Calculated properties

| crystal | space group | system | theory | remark | result |
|---|---|---|---|---|---|
| NbMoAl6 | #65 | - | OFR2 | doubtful: it includes the strain energy of another functional's geometry | formation enthalpy -0.37 eV atom⁻¹ |
| UAl2 | #227 | uniaxially strained by +1.6% along [001] | GGA-PBEsol | - | volume 18.6 Å3/atom |